First-principles data

Compound, Symmetry, Theory, Result
RbK(IO₃)₂, R3, DFT-HSE06, calculated Eg 5.7 eV
SrMgGe, Pnma, DFT-HSE06, calculated minimum direct band gap 0.39 eV
YAgO₂, R3̄m, DFT-HSE06, magnetic moment per atom 0.0 Bohr magnetons per atom
FeOCl-type TiNBr, -, DFT-r2SCAN, electronic dielectric permittivity εel (r2SCAN meta-GGA) 7.84